{"formula": "LaNiScS₃", "sg": "P2₁/m", "xc": "r²SCAN", "magnetic moment per atom [μ_B/atom]": 0.00}
{"formula": "Cu₃CdTi₄O₁₂", "sg": "Im3̄", "xc": "r2SCAN+U", "magnetic moment per atom [μ_B/atom]": 0.00}
{"formula": "SrCrTeO6", "sg": "P-31c", "xc": "r²SCAN", "magnetic moment per atom [μ_B/atom]": 0.00}
{"formula": "Tl₂AgUSe₄", "sg": "P2/m", "xc": "r2SCAN+rVV10", "magnetic moment per atom [μ_B/atom]": 0.00}
{"formula": "Sc₂C", "sg": "R3̄m", "xc": "r²SCAN", "magnetic moment per atom [μ_B/atom]": 0.06}
{"formula": "K₃Mn₂Br₈", "sg": "R3̄m", "xc": "r2SCAN+U+rVV10", "magnetic moment per atom [μ_B/atom]": 0.69}
{"formula": "Ti₁₁Co₄Ga₉", "sg": "Cmmm", "xc": "r²SCAN", "magnetic moment per atom [μ_B/atom]": 0.06}
{"formula": "Ba₂InOsO₆", "sg": "Fm3̄m", "xc": "r²SCAN", "magnetic moment per atom [μ_B/atom]": 0.00}
{"formula": "KTiCl₃", "sg": "P1", "xc": "r2SCAN+U+rVV10", "magnetic moment per atom [μ_B/atom]": 0.00}
{"formula": "Cs2MnTiSe4", "sg": "Fddd", "xc": "r2SCAN+rVV10", "magnetic moment per atom [μ_B/atom]": 0.00}
{"formula": "NiRuIr₆", "sg": "P4/mmm", "xc": "r²SCAN", "magnetic moment per atom [μ_B/atom]": 0.00}
{"formula": "La₄PdGe₃", "sg": "Pmm2", "xc": "r²SCAN", "magnetic moment per atom [μ_B/atom]": 0.10}
{"formula": "CeSbOS₂", "sg": "P2₁/m", "xc": "r2SCAN+rVV10", "magnetic moment per atom [μ_B/atom]": 0.16}
{"formula": "MnFe₃", "sg": "Imm2", "xc": "r²SCAN", "magnetic moment per atom [μ_B/atom]": 3.03}
{"formula": "CeCuPb", "sg": "P6₃/mmc", "xc": "r²SCAN", "magnetic moment per atom [μ_B/atom]": 0.00}
{"formula": "LiNiNpS₃", "sg": "P2₁/m", "xc": "r²SCAN", "magnetic moment per atom [μ_B/atom]": 0.00}
{"formula": "KTlPaI6", "sg": "P-31c", "xc": "r2SCAN+rVV10", "magnetic moment per atom [μ_B/atom]": 0.00}
{"formula": "BaPbNiF₆", "sg": "P3", "xc": "r2SCAN+U", "magnetic moment per atom [μ_B/atom]": 0.22}
{"formula": "CuNiCoS₄", "sg": "Imma", "xc": "r²SCAN", "magnetic moment per atom [μ_B/atom]": 0.00}
{"formula": "Gd3UO4Cl4", "sg": "Pmm2", "xc": "r2SCAN+U", "magnetic moment per atom [μ_B/atom]": 0.00}
{"formula": "CaAgRuF₆", "sg": "P4₂nm", "xc": "r²SCAN", "magnetic moment per atom [μ_B/atom]": 0.11}
{"formula": "Mn₃OF₅", "sg": "P1", "xc": "r2SCAN+U", "magnetic moment per atom [μ_B/atom]": 1.00}
{"formula": "Ce2Tc2Si2C", "sg": "C2/m", "xc": "r²SCAN", "magnetic moment per atom [μ_B/atom]": 0.00}
{"formula": "Ba₂GaMoO₆", "sg": "I4/mmm", "xc": "r2SCAN+U", "magnetic moment per atom [μ_B/atom]": 0.00}